DFT results

compound  symmetry  theory  remark  ΔH_mix relative to PbSiCl6 (P312) and PbSnCl6 (P312) [meV atom⁻¹]
Pb2SnSiCl12  C2  PBE+D3(BJ)  doubtful: the cell and its end members may not have kept one structure  -0.072